First-principles data

* stack of nitrided SiO2 on Si0.75Ge0.25(110) strained to Si, interface 1: TASK (remark: one small model of the interface; the same calculation in HSE06 missed its lab check) VBO (VBM of Si<sub>0.75</sub>Ge<sub>0.25</sub> minus VBM of amorphous SiO<sub>2</sub>) 3.55 eV, electron barrier height from the Si<sub>0.75</sub>Ge<sub>0.25</sub> CBM to the amorphous SiO<sub>2</sub> CBM 4.13 eV
* Hf in place of one Si atom 0.3 Å below the Ni/Si-terminated NiSi(111) surface, axes b < a < c: BEEF-vdW on rescaled rev-vdW-DF2 geometries (remark: the same calculation in rev-vdW-DF2 missed its lab check on pure metals) energy to replace one silicon atom with hafnium using the elemental solids as reservoirs -0.27 eV, energy of segregation from the corresponding site 4.9 Å deep to this site (negative if favorable) -0.71 eV
* atomic O adsorbed on Ir(111) precovered with 1.9 (MeCp) per nm², 1.61 nm² cell: rev-vdW-DF2 (remark: this method missed its lab check on clean surfaces; the clean surface's cell may differ in width) adsorption energy difference from the bare surface (positive if weaker) -0.04 eV
* monoclinic HfO<sub>2</sub> (space group P2<sub>1</sub>/c, monoclinic), C interstitial, charge +3, spin 1/2, about C1 symmetry, nucleus: C with 3 O at 1.35 to 1.39 Å and 3 Hf at 2.62 to 2.74 Å, part of the defect and with the most spin: DFT-HSE06 (remark: this charge is never the stable one) smallest-magnitude principal value of the ¹³C hyperfine tensor 400 MHz, middle principal component of the carbon-13 HFC tensor (ordered by magnitude) 401 MHz, principal ¹³C hyperfine coupling constant of largest magnitude 590 MHz, core spin-polarisation contribution to the ¹³C Fermi contact term -62.0 MHz
* CH<sub>3</sub>O(a) → HCHO(a) + H(a) on the Mo(111) facet: rev-vdW-DF2 stretched C-H bond length in the TS geometry (bond breaking) 1.58 angstrom, magnitude of the imaginary frequency at the transition state in the rigid-slab approximation 1013 1/cm, Q<sub>ads</sub>^TS (Bader, net) -0.94 e, ZPE difference between transition state and initial state -0.18 eV
* monoclinic ZrO2 (space group P21/c), Re on Zr's site, net spin 1 μB at charge -4 and 0 μB at charge -5: HISS (remark: one charge is never the lowest (negative U); an unsure charge correction) ΔQ (-4/-5) 1.95 amu^½ Å, max. atomic displacement, -4/-5 0.12 angstrom
* InGaZnO<sub>4</sub> in the amorphous phase, O atom (bonded to 2 In and 2 Zn; 3.78 Å from the defect) at an O vacancy holding one H (charge +1; as H on metal; the missing O was bonded to 1 In, 1 Ga and 1 Zn; nearest metals Ga at 2.0 Å, In at 2.3 Å, Zn at 2.5 Å, Ga at 2.8 Å and Ga at 3.2 Å): DFT-r2SCAN (remark: such values missed their lab check; a learned potential made the glass) ¹⁷O C_Q -1.84 MHz, EFG tensor asymmetry 0.78
* Ge<sub>2</sub>PbSr<sub>2</sub> (space group Cmmm, orthorhombic), r2SCAN structure, axes a < c < b: DFT-r2SCAN G/A (ballistic) across (001) 0.283 ×10¹⁵ S/m², G/A (ballistic) across (100) 0.316 ×10¹⁵ S/m², G/A (ballistic) across (010) 0.245 ×10¹⁵ S/m², G/A (ballistic) across (110) 0.324 ×10¹⁵ S/m², G/A (ballistic) across (101) 0.344 ×10¹⁵ S/m², G/A (ballistic) across (011) 0.295 ×10¹⁵ S/m²
* the gas-phase ion-pair formation e⁻ + GaCl(OH2) → Ga(OH2)⁺ + Cl⁻ + e⁻: ωB97M-V//ωB97X-D3(BJ) (remark: not checked against measurements) 0 K thermochemical limit for the reaction 6.35 eV
* alpha-quartz SiO2 (space group P3221), As on O's site, in its lowest form at each charge: DD-r2SCAN (remark: the supercell may bias an open shell's anisotropy; not checked against measurements) strain derivative of the formation energy in charge state 0 under tensile biaxial strain in the (001) plane -143 meV/%, strain sensitivity of the defect formation energy under [100] uniaxial tensile stress, signed minimum over orientations (q = 0) -108 meV/%, strain derivative of the defect formation energy for uniaxial stress along [100] (tensile strain positive), charge state 0, maximum over defect orientations -36 meV/%
* clean (110) facet of W, reaction Hf(OiPr)4 → C12H27HfO4* + H* (by C-H scission; Hf(OiPr)4 = tetraisopropoxohafnium) at a full inhibitor layer of (dimethylamino)trimethylsilane (bound by SiMe3(NMe2) → SiC5H14N* + ½ H2; 2.0 per nm²), 1.48 nm² cell, gas at 10 Pa: transition-state theory on r2SCAN+rVV10 (remark: not checked against measurements; an unconfirmed saddle; the inhibitors move aside, over an unknown barrier; with estimated vibrations) Arrhenius E<sub>a</sub> of the reaction from the adsorbed state at 250 °C 1.07 eV, log10 of the first-order pre-exponential factor for reaction of the adsorbed species in s⁻¹ at 250 °C 9.6, common logarithm of the forward reaction rate coefficient (per second, from the adsorbed state) at 250 °C -0.6, log10 of the reverse rate constant in s⁻¹ at 250 °C 5.2, log10 of the reactive sticking probability at 250 °C -13.5
* 5-atom Au cluster on clean Si(100), p(2×2) asymmetric-dimer reconstruction, lowest form found, unreacted with the surface: rev-vdW-DF2 (remark: the same calculation in r2SCAN+rVV10 missed its lab check; rests on an intact structure that is metastable against reacting with the surface) dissociation energy into adsorbed 3-atom and 2-atom clusters 0.55 eV
* Ag(111) with 3.5×10¹⁴ F/cm² on its terrace, etch step *AgF + *F → AgF2(g) (the Ag is an adatom, and takes F from the terrace), 1.15 nm² cell: rev-vdW-DF2//r2SCAN+rVV10 (remark: not checked against measurements; a lower path may exist; the open-shell product is less sure) overall barrier including desorption (largest rise from any state to a later one) 3.15 eV
* amorphous multicomponent oxide with In, Ga and Zn cations in a mole ratio of 4:2:3, In atom (with a share of the trapped electrons; neighbours O at 2.13, 2.13, 2.22 and 2.31 Å; nearest metal Ga at 2.57 Å; 3.84 Å from the defect) at interstitial H (charge -1; as a hydroxyl; nearest metals Zn at 2.4 Å, Zn at 2.6 Å, Ga at 2.7 Å, In at 2.8 Å and In at 2.8 Å): LAK ΔSCF on r2SCAN geometries (remark: not checked against measurements; a learned potential made the glass; metals trap two of the electrons, and in HSE06 such forms are almost never as stable as charge +1; without the cell's charged background, about 0.2 eV higher per unit of positive charge) E<sub>B</sub>(In 3d) − ⟨E<sub>B</sub>(In 3d, defect-free film)⟩ -0.38 eV
* gaseous Rh(Me-amd)⁻, quartet, anion of: (N,N'-dimethylacetamidinato)rhodium: ωB97X-D3(BJ) (remark: a ground state's spin is unsure) ZPVE 3.514 eV
* a shorted capacitor of wurtzite Al0.67Sc0.33N (0001) between Pt(111) electrodes, 8 cation planes thick, ordered alloy with zigzag chains of the rarer cation, fcc Pt strained to fit the film, abrupt single-domain model, with Mg in place of all the outermost cations at its top interface, polarized toward the top interface, polarity named as it started, at the interface that the polarization points away from: r2SCAN+rVV10 (remark: not checked against measurements; the film didn't stay uniform, so its phase and any polarization are only the starting ones) areal density of N(film)–Pt(electrode) contacts 10.9 per nm², shortest contact distance between film N and electrode Pt atoms 2.09 angstrom, average N–Pt contact length (N in the film, Pt in the electrode) 2.12 angstrom, areal density of Sc(film)–Pt(electrode) contacts 14.5 per nm², shortest contact distance between film Sc and electrode Pt atoms 2.65 angstrom, average Sc–Pt contact length (Sc in the film, Pt in the electrode) 3.30 angstrom
* amorphous In-Zn oxide (In:Zn = 1:2), Zn atom (bonded to 4 O; 3.13 Å from the defect) at an O vacancy (charge +2; the missing O was bonded to 4 In; nearest metals In at 2.1 Å, In at 2.2 Å, In at 2.4 Å, In at 2.8 Å and Zn at 3.0 Å): DFT-r2SCAN (remark: not checked against measurements; a learned potential made the glass; includes a lasting rearrangement of the glass; without the cell's charged background, about 0.2 eV higher per unit of positive charge; with the core hole its sign may differ) Zn 1s binding energy shift in the initial-state approximation, relative to the Zn mean in the pristine film 0.06 eV, initial-state Zn 1s core-level binding energy shift relative to the same atom in the defect-free structure -0.33 eV
* gaseous ZnMe(OAc), name: (acetato)(methyl)zinc: ωB97M-V//ωB97X-D3(BJ) (remark: not checked against measurements; the ion is at best metastable) adiabatic electron affinity EA_ad -0.05 eV, anion vertical detachment energy 1.03 eV
* gas-phase reaction P(OMe)3 → P(OMe)2 + OMe: ωB97M-V//PBE0-D3(BJ) (remark: not checked against measurements) bond dissociation enthalpy at 298 K 385.1 kJ/mol, ΔG (298 K, 1 bar) 332 kJ/mol, ΔG (500 K, 1 bar) 295 kJ/mol, ΔG (700 K, 1 bar) 259 kJ/mol
* neutral Be atom interacting with a neutral Sn atom in vacuum, lowest electronic state found: scalar-relativistic r2SCAN ε<sub>HOMO</sub>(R = 0.9 Å) -5.52 eV, ε<sub>HOMO</sub>(R = 1 Å) -5.48 eV, ε<sub>HOMO</sub>(R = 1.1 Å) -5.37 eV, ε<sub>HOMO</sub>(R = 1.2 Å) -5.20 eV, ε<sub>HOMO</sub>(R = 1.3 Å) -5.00 eV, ε<sub>HOMO</sub>(R = 1.4 Å) -4.79 eV
* gas-phase ion-pair formation e⁻ + TaMeCl3 → TaCl3⁺ + CH3⁻ + e⁻: PBE0-D3(BJ)//ωB97X-D3(BJ) (remark: not checked against measurements) 0 K thermochemical limit for the reaction 10.46 eV
* reaction Rh(acac)3(g) + 57/4 O2(g) → Rh(s) + 9 CO2(g) + 6 CO(g) + 21/2 H2O(g), acac: acetylacetonate: r2SCAN+rVV10//rev-vdW-DF2 (remark: this method missed its lab check, putting depositions too far uphill) electronic contribution to the reaction energy -50.09 eV, Gibbs free energy of reaction at 200 °C and 1 bar partial pressure of each gas -57.62 eV, Gibbs free energy of reaction at 300 °C and 1 bar partial pressure of each gas -59.13 eV, Gibbs free energy of reaction at 400 °C and 1 bar partial pressure of each gas -60.64 eV
* amorphous In-Ga mixed oxide with a molar In-to-Ga ratio of 1:1, O atom (of those within 4 Å) whose 1s level changes most at an O vacancy (charge +2): r2SCAN with a full core hole (remark: such values missed their lab check; a learned potential made the glass; some sites include a lasting rearrangement of the glass) onset energy E<sub>onset</sub> of the O K absorption edge at 0.25 Mb (average of 16 site values, 1 eV broadening, calibrated against the measured ZnO peak) 531.97 eV, O K-edge XAS leading-edge position at a cross section of 0.25 Mb, minimum over 16 absorbing sites, with 1 eV broadening and energies calibrated to the measured ZnO peak 531.00 eV, highest O K-edge XAS onset energy among 16 sites (at a cross section of 0.25 Mb, broadened by 1 eV, aligned to the experimental ZnO peak) 532.62 eV, variability (1 SD) of the O K-edge absorption threshold across 16 sites 0.45 eV, mean O K-edge absorption threshold energy over the 4 sites coordinated to 2 In and 1 Ga (defined at 0.25 Mb, 1 eV broadening, energy axis calibrated on the measured ZnO peak) 531.67 eV, mean O K-edge absorption threshold energy over the 6 sites coordinated to 1 In and 2 Ga (defined at 0.25 Mb, 1 eV broadening, energy axis calibrated on the measured ZnO peak) 532.24 eV
* tetragonal (P42/nmc) HfO2 with Zr on 25% of the cation sites, with the dopants filling adjacent cation planes in turn, normal to the polar phase's a axis, stress-free, Hf24Zr8O64 cell: DFT-r2SCAN (remark: the same calculation in r2SCAN+rVV10 missed its lab check) relative energy with respect to the ferroelectric Pca2_1 phase 69.9 meV per formula unit